{"formula": "orthorhombic NbO5V", "sg": "Ama2", "xc": "r2SCAN", "alloy formation enthalpy from the Cc parent compounds V2O5 and Nb2O5 [meV/atom]": -31.37}